Computed values

monoclinic arsenic tritelluride, I_Te, 4i site, CN = 3 (As), mean d = 2.82 Å; DD-RSH-CAM; nearest-neighbour distance d_NN of I (neighbour: As), charge +1 2.69 Å; off-centre displacement of the I atom at charge +1 0.08 Å; nearest-neighbour distance d_NN of I (neighbour: As), charge -1 3.05 Å; off-centre displacement of the I atom at charge -1 0.08 Å